Computed values

With HSE06 on r2SCAN geometries, we obtain for a Ga atom (bonded to 4 O at 1.78 to 1.89 Å) (the lower in coupling of 2 such) in amorphous ternary oxide containing gallium and zinc in a mole ratio of 1 to 1 (melt-quench model no. 4, without defects) (remark: such values missed their lab check; a learned potential made the glass) a quadrupole coupling C_Q of ⁷¹Ga of -19.5 MHz.

With LAK on r2SCAN geometries, we obtain for a Ga atom (bonded to 5 O; 2.43 Å from the defect) at interstitial H (charge -1; as a hydroxyl; nearest metals Ga at 2.4 Å, In at 2.7 Å, Ga at 2.8 Å, Ga at 3.0 Å and Ga at 3.0 Å) in amorphous oxide with a metal composition of In:Ga:Zn = 3:2:1 (remark: such values missed their lab check; a learned potential made the glass; metals trap two of the electrons, and in HSE06 such forms are almost never as stable as charge +1) a quadrupole coupling C_Q of ⁷¹Ga of -14.7 MHz.